Simulation summary

formula & symmetry & method & remark & energy relative to the P-421m structure [meV/atom] \\
\hline
tetragonal WO3 & P4/ncc & r²SCAN & - & 1.28 \\
WSe3 & P6/mmm & PET-OMAD-S (machine-learned potential) & doubtful: it includes the strain energy of another functional's geometry & 59.99 \\